Computed values

ordered Mg₀.₅Zn₀.₅Se in No. 156 by GGA-PBEsol -> long-wavelength refractive index (mean over directions) 2.446